Simulation summary

According to r²SCAN ΔSCF, Be on Ga's site next to a vacancy of As in CuAu-I ordered InGaAs2 in P-4m2 (In and Ga in alternate (001) planes (the real alloy is mostly random), charge +2, atom: Be with 3 As at 2.21 to 2.23 Å, part of the defect) (remark: such values missed their lab check, which had only other elements; one k-point can split like atoms by about 0.3 eV; functionals differ on Be's initial-state shifts) has a Be 1s initial-state CLS vs. Be_Ga (q = -1) of 0.74 eV and a core-hole screening contribution to the Be 1s binding-energy shift with respect to substitutional Be_Ga with charge -1 of 0.13 eV.
At the r²SCAN ΔSCF level, Li_Be-V_O in wurtzite BeO in P6_3mc, #186 (charge -1, atom: Be with 3 O at 1.66 to 1.69 Å, 1.6 Å from the defect) (remark: such values missed their lab check, which had only other elements; functionals differ on Be's initial-state shifts) shows an initial-state component of the beryllium 1s XPS chemical shift, referenced to the defect-free host of -0.50 eV and a screening contribution to the Be 1s binding-energy shift with respect to the pristine crystal of -0.87 eV.